Calculated properties

According to PBEsol, Au2Pt7Sr3 (C2/m, monoclinic) has an average DOS within approximately ±0.4 eV of the Fermi level of 0.525 states/eV per atom.
At the SevenNet-l3i5 (machine-learned potential) level, Ca2Rh2Fe2As3P (C2) shows an average volume per atom of 16.7 Å³/atom.